Calculated properties

Within rev-vdW-DF2, Sn substituting for Sb (10-fold site) in Ni5Sb2 (space group P-1) (1 in 8) is found to have a density of states within about 0.4 eV of the Fermi level of 0.759 states/eV per atom. Within r2SCAN+D3(BJ)-ATM, Zr-site In (In_{Zr}) in B1 zirconium nitride (1/16 substitution) is found to have a density of states within about 0.4 eV of the Fermi level of 0.293 states/eV per atom.